{"compound": "Ba13Au2", "space_group": "P-1, #2", "method": "r2SCAN", "average volume per atom [Å3/atom]": 61.2}
{"compound": "Co2NbS3", "space_group": "P21/m", "method": "r2SCAN+rVV10", "average volume per atom [Å3/atom]": 17.6}
{"compound": "CaLaF5", "space_group": "C2/c, #15", "method": "r2SCAN", "average volume per atom [Å3/atom]": 14.1}
{"compound": "NaCuPuCl6", "space_group": "P-31c", "method": "r2SCAN+U+rVV10", "average volume per atom [Å3/atom]": 24.7}
{"compound": "Sr2IrSn8", "space_group": "P4/mmm, #123", "method": "r2SCAN", "average volume per atom [Å3/atom]": 26.3}
{"compound": "Hf6MoZn5", "space_group": "Cmmm, #65", "method": "r2SCAN", "average volume per atom [Å3/atom]": 17.9}
{"compound": "Cs2InVI6", "space_group": "C2/m, #12", "method": "r2SCAN+U+rVV10", "average volume per atom [Å3/atom]": 42.5}
{"compound": "Y3Al2", "space_group": "P4/mbm, #127", "method": "r2SCAN", "average volume per atom [Å3/atom]": 26.9}
{"compound": "Pr2Fe17C3", "space_group": "R-3m", "method": "r2SCAN", "average volume per atom [Å3/atom]": 12.9}
{"compound": "Nb14RhSn", "space_group": "Cmmm, #65", "method": "r2SCAN", "average volume per atom [Å3/atom]": 17.9}
{"compound": "HgCoF2", "space_group": "R-3m", "method": "r2SCAN+U+rVV10", "average volume per atom [Å3/atom]": 17.5}
{"compound": "ScMnPt2", "space_group": "I4/mmm, #139", "method": "r2SCAN", "average volume per atom [Å3/atom]": 16.1}
{"compound": "RbPu(CO3)2", "space_group": "C2/c", "method": "r2SCAN", "average volume per atom [Å3/atom]": 14.5}
{"compound": "Sc6Mg5In", "space_group": "Cmmm", "method": "r2SCAN", "average volume per atom [Å3/atom]": 23.0}
{"compound": "Nb2Mn21C6", "space_group": "Fm-3m, #225", "method": "r2SCAN", "average volume per atom [Å3/atom]": 10.9}
{"compound": "NiCoSe4", "space_group": "P2/m, #10", "method": "r2SCAN+rVV10", "average volume per atom [Å3/atom]": 17.9}
{"compound": "La2PtSn", "space_group": "Amm2", "method": "r2SCAN", "average volume per atom [Å3/atom]": 28.9}
{"compound": "CuAs2O6", "space_group": "C2/c, #15", "method": "r2SCAN+U", "average volume per atom [Å3/atom]": 12.8}
{"compound": "Zr6PtSn2", "space_group": "P-62m, #189", "method": "r2SCAN", "average volume per atom [Å3/atom]": 22.1}
{"compound": "RbTlTeSe4", "space_group": "Cm, #8", "method": "r2SCAN+rVV10", "average volume per atom [Å3/atom]": 30.4}
{"compound": "La2MnRh4As3", "space_group": "P-4m2", "method": "r2SCAN", "average volume per atom [Å3/atom]": 18.4}
{"compound": "V2NiPt8", "space_group": "Immm, #71", "method": "r2SCAN", "average volume per atom [Å3/atom]": 14.9}
{"compound": "V2Pd8Ga", "space_group": "C2/m, #12", "method": "r2SCAN", "average volume per atom [Å3/atom]": 14.7}
{"compound": "Ba4Sb2O9", "space_group": "P63/m, #176", "method": "r2SCAN", "average volume per atom [Å3/atom]": 17.7}
{"compound": "Hf3CoAl3Ge2", "space_group": "P-62m, #189", "method": "r2SCAN", "average volume per atom [Å3/atom]": 16.5}
{"compound": "Li2NpMo2O10", "space_group": "P-1, #2", "method": "r2SCAN", "average volume per atom [Å3/atom]": 15.0}
{"compound": "YScMgIn", "space_group": "F-43m, #216", "method": "r2SCAN", "average volume per atom [Å3/atom]": 24.5}
{"compound": "Na2SnGeO5", "space_group": "P4/nmm, #129", "method": "r2SCAN", "average volume per atom [Å3/atom]": 13.1}
{"compound": "C26H20N2S6", "space_group": "P-1, #2", "method": "r2SCAN+rVV10", "average volume per atom [Å3/atom]": 10.7}
{"compound": "Tm8Rh5C12", "space_group": "C2/m, #12", "method": "r2SCAN", "average volume per atom [Å3/atom]": 13.9}
{"compound": "Ba2Ga3Al", "space_group": "Fmmm, #69", "method": "r2SCAN", "average volume per atom [Å3/atom]": 29.4}
{"compound": "BiAuO3", "space_group": "Cmcm, #63", "method": "r2SCAN", "average volume per atom [Å3/atom]": 15.1}